Computed values

Compound, Case, Theory, Remark, Result
single gas-phase pair of neutral Pt and Au atoms, "lowest-energy state found, zero impact parameter, as a function of c.m. collision energy", scalar-relativistic MP2, not checked against measurements, distance of closest approach at 300 eV 1.031 Å
single gas-phase pair of neutral Cu and Pb atoms, "lowest-energy state found, zero impact parameter, as a function of c.m. collision energy", scalar-relativistic ωB97M-V, "not checked against measurements; lacks spin-orbit coupling, which matters here", distance of closest approach at 1 eV 1.932 Å; distance of closest approach at 3 eV 1.829 Å; distance of closest approach at 10 eV 1.638 Å; distance of closest approach at 30 eV 1.411 Å; distance of closest approach at 100 eV 1.150 Å; distance of closest approach at 300 eV 0.911 Å
single gas-phase pair of neutral Cr and Ag atoms, "lowest-energy state found, zero impact parameter, as a function of c.m. collision energy", scalar-relativistic r2SCAN, not checked against measurements, distance of closest approach at 1000 eV 0.603 Å; distance of closest approach at 3000 eV 0.4213 Å
system of two uncharged N atoms in free space, "lowest-energy state found, zero impact parameter, as a function of c.m. collision energy", scalar-relativistic MP2, not checked against measurements, distance of closest approach at 1 eV 0.827 Å; distance of closest approach at 3 eV 0.810 Å; distance of closest approach at 10 eV 0.763 Å; distance of closest approach at 30 eV 0.680 Å; distance of closest approach at 100 eV 0.543 Å; distance of closest approach at 300 eV 0.3858 Å
single gas-phase pair of neutral Ni and Sn atoms, "lowest-energy state found, zero impact parameter, as a function of c.m. collision energy", scalar-relativistic Hartree-Fock, not checked against measurements, distance of closest approach at 1 eV 2.170 Å; distance of closest approach at 3 eV 1.968 Å; distance of closest approach at 10 eV 1.657 Å; distance of closest approach at 30 eV 1.389 Å; distance of closest approach at 100 eV 1.108 Å; distance of closest approach at 300 eV 0.863 Å
single gas-phase pair of neutral Li and Cr atoms, "lowest-energy state found, zero impact parameter, as a function of c.m. collision energy", scalar-relativistic MP2, "not checked against measurements; less sure, as one determinant describes the pair poorly", distance of closest approach at 1 eV 1.785 Å; distance of closest approach at 3 eV 1.513 Å
single gas-phase pair of neutral Zr and Lu atoms, "lowest-energy state found, zero impact parameter, as a function of c.m. collision energy", scalar-relativistic MP2, "not checked against measurements; less sure, as one determinant describes the pair poorly", distance of closest approach at 1 eV 1.905 Å; distance of closest approach at 3 eV 1.819 Å
single gas-phase pair of neutral B and Y atoms, "lowest-energy state found, zero impact parameter, as a function of c.m. collision energy", scalar-relativistic CCSD(T), not checked against measurements, distance of closest approach at 1 eV 1.660 Å; distance of closest approach at 3 eV 1.515 Å; distance of closest approach at 10 eV 1.281 Å; distance of closest approach at 30 eV 1.050 Å; distance of closest approach at 100 eV 0.804 Å; distance of closest approach at 300 eV 0.576 Å